Simulation summary

compound, space group, system, functional, result
YMg2Si2, P4/mmm, spin-orbit: if heavy, anisotropic Eliashberg theory in r2SCAN, "superconducting transition temperature from anisotropic Eliashberg theory in r2SCAN, including any correction for spin-orbit coupling 0.0 K"
silicon(IV) sulfide (SiS2), "Pna2_1, #33", -, HSE, calculated energy gap 4.1 eV